monoclinic SnZrS3Se [Cm] / r²SCAN+D3(BJ) / mean bond length between the Sn site and its 6 nearest neighbours 2.616 Å
monoclinic ordered BiPTe2I0.5Br1.5 [Cm] / rVV10 / enthalpy of formation -0.36 eV per atom
monoclinic Sn2TaNbO7 [Cm] / HSE06 (remark: doubtful: it includes the strain energy of another functional's geometry) / ΔE_mix vs. C2/m Sn2Nb2O7 and C2/m Sn2Ta2O7 0.211 meV atom⁻¹
rhombohedral Ga3AlN3Sb [R3m] / PBEsol / enthalpy of formation -0.11 eV per atom
rhombohedral K4ZnP2 [R-3m] / GW (G0W0@PBEsol) / calculated smallest valence-to-conduction band gap at the same k-point 2.053 eV
HfV2C2 [R-3m] / OFR2 / enthalpy of formation -0.69 eV per atom
Rb2SrIn [P4/mmm] / rev-vdW-DF2 / V/N 54.2 Å³ per atom
tetragonal Mg6SnAl [P4/mmm] / PET-MAD-S 1.6 (machine-learned potential) / elastic stiffness coefficient c44 30.03 GPa / VRH Poisson's ratio 0.233 / polycrystalline longitudinal sound velocity 5.427 km s⁻¹ / vt (polycrystal) 3.201 km s⁻¹ / Debye temperature derived from elastic moduli 380.6 K
monoclinic K4InI3Br2 [C2/m], +1% strain applied along the [010] axis / r²SCAN / lowest zone-center optical phonon frequency (negative if imaginary) 12.82 cm⁻¹ / mean electronic dielectric constant ε∞ 3.195 / long-wavelength index of refraction (isotropic average) 1.788
monoclinic K2SCl6 [C2/m] / r²SCAN (remark: without LO-TO splitting) / highest Γ-point phonon frequency 348 cm⁻¹
hexagonal NiCu2Sn2 [P-6m2], shear strain of +3.6% between the [1-100] and [0001] directions / PBEsol / lowest zone-center optical phonon frequency (negative if imaginary) 85.69 cm⁻¹
hexagonal LaAuAs [P63/mmc], constrained to the LaPdAs lattice / PBEsol (remark: without LO-TO splitting) / highest Γ-point phonon frequency 212 cm⁻¹